Computed values

Calculations on Al$_3$Si (Pm$\bar{3}$m, cubic) with r²SCAN yield an electron-phonon coupling constant λ of 0.755 and an electrons' mean free path at 300 K of 11.35 nm. Calculations on YNbSn (P4/nmm) with GGA-PBEsol yield an energy of formation of -0.51 eV/atom. Calculations on As$_2$AuGe (C2/m, monoclinic) with PET-OMAD-S (machine-learned potential) yield a volume of 19.6 Å³/atom. Calculations on ZrMoN (P4/nmm) with PET-OMat-S (machine-learned potential) (remark: without LO-TO splitting) yield a top optical phonon of 522 cm-1. With r²SCAN, we obtain for MoSi$_6$W$_2$ (C222, orthorhombic) (remark: without LO-TO splitting) a top optical phonon of 423 cm-1. Calculations on NiTi$_2$W (Fm$\bar{3}$m, cubic) (+1% [001] uniaxial strain) with EAM (force field) yield a lowest optical phonon at the zone centre (negative if imaginary) of 173.9 cm⁻¹. Calculations on W2Ni (I4/mcm) with EAM (force field) yield a lowest optical phonon at the zone centre (negative if imaginary) of 136.1 cm⁻¹. With GGA-PBEsol, we obtain for Ag$_2$Ga$_2$S$_3$Se (C2, monoclinic) an energy of formation of -0.50 eV/atom. Calculations on AlCuNiZn (P4mm, tetragonal) with SCAN yield a density of states within about 0.2 eV of the Fermi level of 0.322 states/eV per atom and a mean Fermi velocity of 8.426 10⁵ m/s. Calculations on Cu$_2$O (Pn$\bar{3}$m, cubic) with r²SCAN0 yield a theoretical band gap of 2.99 eV. Measurements on it find a band gap of 2.17 eV (300 K, direct). Calculations on MoNbSi$_2$ (P3m1, trigonal) with HSE12s yield a volume of 15.2 Å³/atom. With r²SCAN, we obtain for Mg2Sb3As (C2) a mean electron mass of 0.25 m_e.